First-principles data

formula & symmetry & theory & remark & result & lab value \\
\hline
PbNb$_2$O$_6$ & P$\bar{3}$1m & r2SCAN & - & density 6.23 g/cm³; formation energy ΔE$_{cp}$ relative to the most competing phases 30 meV per atom; atomisation energy per atom 6.21 eV per atom & PbNb2O6 (phase not stated): density 6.6 g/cm³ (298 K) \\
Mg$_3$Pd$_4$Sb$_4$ & P$\bar{4}$3m & PBEsol & - & average volume per atom 21.7 Å3/atom & - \\
Cs$_4$ThO$_4$ & C2/m & r2SCAN & - & density 4.46 g/cm³; atomisation energy per atom 4.25 eV per atom & - \\
MgZnAl & P-62m & r2SCAN & - & density 3.72 g/cm³; atomisation energy per atom 2.26 eV per atom; DOS at the Fermi level 0.289 per eV per atom & - \\
La$_4$InAl$_3$ & Amm2 & PBEsol with the coupling to phonons & - & Sommerfeld constant γ 9.36 mJ/(mol K²) & - \\
NbP & I4$_1$md & r2SCAN+rVV10 & - & E$_f$ -1.13 eV per atom & - \\
Ca$_2$RhH$_5$ & P4/mmm & r2SCAN & - & E$_f$ -0.58 eV per atom & - \\
delafossite CuAlO$_2$ & R$\bar{3}$m & r2SCAN+rVV10 with independent particles and HSE06's gap, where absorption reaches 1 per μm & by direct transitions alone, 0.45 eV above the indirect gap & absorption onset (α = 1 μm⁻¹) 3.97 eV & - \\